Within PBEsol on HSE06 geometries, the V_Si-H_i associate in 4H-SiC (4H polytype, charge -2, spin 1/2, on the quasi-cubic site of Si, about C1 symmetry, nucleus: C with 3 Si at 1.83 to 1.84 Å, with the most spin) is found to have an A_iso(¹³C) of 76.5 MHz, a b(¹³C) (where A∥ = a + 2b) of 46.7 MHz and a Voronoi atomic spin population ρ of 0.529 electrons.
Within PBEsol on HSE06 geometries, the As_C-V_C associate in C in Fd-3m (charge 0, spin 1/2, about C2h symmetry, nucleus: C with 3 C at 1.51 to 1.54 Å and 1 As at 2.01 Å, with the most spin, mean of 4 alike) is found to have an A_iso(¹³C) of 40.4 MHz, a b(¹³C) (where A∥ = a + 2b) of 15.4 MHz and a Voronoi atomic spin population ρ of 0.132 electrons.